Calculated properties

Formula  Symmetry  System  Functional  Remark  net μ_spin per cell [Bohr magnetons]  Largest local magnetic moment (spin contribution) [Bohr magnetons]
LN-type zinc metatitanate  -  Ti-site Mg (Mg_Ti), doped with 12.5% magnesium  DFT-PBEsol  -  1.931  0.145
orthorhombic MnBa2Te3  Pnma  Te-site S (S_Te) (site 3 of 3), 1/24 substitution  DFT (r2SCAN)  not the ground state  40  4.485